compound, space group, method, result
ordered In₀.₂₅Ga₀.₃₇₅Al₀.₃₇₅N, "Cm, monoclinic", DFT (PBE), lattice parameter a 21.96 angstrom; b 3.263 angstrom; c 5.697 angstrom; crystal density 5.314 g cm⁻³; average distance from each atom to its closest neighbor 1.947 angstrom; cell angle beta (conventional cell) 104.8 deg
TbWFe₁₁, "Imm2, orthorhombic", DFT (PBE), lattice parameter a 4.685 angstrom; b 8.439 angstrom; c 8.537 angstrom